| compound | space group | case | functional | remark | result |
|---|---|---|---|---|---|
| PdNi5 | P-6m2 | (11-20) surface, 6.3 Å film | N12 | - | net magnetization 0.56 μB/atom |
| Ga2CoTi6 | P-62m, No. 189 | point defect Mn_Ti (14-fold site), dopant: Mn, 8.33% | DFT (r2SCAN) | doubtful | total spin magnetic moment of the cell 0.151 μB |
| Al3InAsSb3 | Amm2, No. 38 | - | hybrid DFT (HSE06) | - | calculated largest gap near E_F 1.009 eV; calculated energy gap between occupied and unoccupied states 1.009 eV |
| Ru3V | - | (111) slab, approximately 9 Å thick | DFT-PBEsol | - | workfunction 4.85 eV |